{"formula": "ScFeCo2Sb2", "sg": "Pmn21", "case": "(010) surface, 8.2 Å film", "xc": "DFT (r2SCAN)", "remark": "doubtful", "γ_surf [J m⁻²]": 1.43}
{"formula": "cobalt", "case": "(0001)-cut slab, about 15 Å thick, with Cu for the outermost Co", "xc": "DFT (PBEsol)", "electron work function [eV]": 4.92}